Simulation summary

[PBEsol ΔSCF on r2SCAN+rVV10 geometries] Ru(0001)-p(2×2)-O (θ = 1/4, hcp sites), surface Ru atom (bonded to H, O and 9 Ru; 1.1 Å below the adsorbate-free surface's top heavy atom; one of 2 alike) beside the adsorbed product of the step Ru(dmbd)(CO)3 → C9H9O3Ru* + H* (Ru(dmbd)(CO)3 dissociates at a C-H bond of one of the diene's methyls; dmbd = 2,3-dimethylbutadiene), at a coverage of 0.99/nm² (remark: its lab check passed, but had no case like this; the product may have lower forms): Ru 3d5/2 BE (vs. E_F, one-point calibration to experiment) = 280.04 eV, Ru 3d5/2 relative binding energy (substrate line set to zero) = 0.04 eV